Simulation summary

derived from the RPA on formation and cohesion (on r²SCAN's orbitals) run on spinel zinc indate finished: formation energy per O atom by the RPA = -3.16 eV